Computed values

When monoclinic K3Cr2P3S12 in P2_1/c is calculated with RPBE (remark: it relaxed far from the starting structure), the spin contribution to the Cr magnetic moment is 2.69 Bohr magnetons.